Q: What does TASK give for a normal Si-Si bond in the near-interface region of SiO<sub>2</sub> on (001)-oriented Si (model 3) (distance from interface 1 into the Si: 1.6 Å) (remark: one site in one model; shallow levels aren't counted)?
A: The stable charge state throughout the Si band gap is 0.00 e.